Calculated properties

| Compound | Symmetry | System | Method | Remark | Ionisation energy [eV] |
|---|---|---|---|---|---|
| cesium triiodide(001) slab | Pnma | 15.1 Å film | PBE+D3(BJ) | - | 5.96 |
| ferroelectric lithium tantalate(11-20) slab | - | 10.3 Å film | HSE06@PBE | - | 7.97 |
| AlB<sub>3</sub>N<sub>2</sub>P<sub>2</sub> | Cm | 2D sheet, 2 layers | PBE+D3(BJ) | doubtful | 5.34 |
| InGaAlP<sub>3</sub>(010) slab | Imm2 | 9.9 Å film | r2SCAN meta-GGA | - | 5.55 |